Computed values

- KFe2As2 in I4/mmm, #139, zinc dopant on an iron site (Zn_{Fe}), 1 in 10: DFT (PBEsol) density of states within about 0.4 eV of the Fermi level 0.677 states/eV per atom, spin polarisation near the Fermi level -24.27 %, net spin moment of the cell 2.8 μB, largest spin moment on one atom 1.662 μB